an O vacancy near the interface of amorphous Al2O3 on monolayer WSe2, 2.1 Å into the amorphous Al2O3 from interface 1, at a site bonded to 3 Al; HSE06+D3(BJ) (remark: one site in one model; a metastable level; this method missed its lab check; includes rebonding); vertical 0 → +1 transition level above the valence band maximum of monolayer WSe2 -0.25 eV; reorganization energy in the final charge state, q = 0 → +1 1.51 eV; 1D configuration coordinate offset ΔQ, charge states +1/0 5.5 amu^½ Å